Simulation summary

Within HSE06 hybrid DFT, a barium atom occupying a gallium lattice site in ordered Ga0.5Al0.5Sb in P-4m2, #115 (chemically ordered alloy) is found to have a shortest Ba–Sb separation, defect charge 0 of 3.20 angstrom, a Ba dopant offset from the lattice site at q = 0 of 1.11 angstrom, a shortest Ba–Sb separation, defect charge -1 of 3.19 angstrom and a Ba dopant offset from the lattice site at q = -1 of 1.28 angstrom.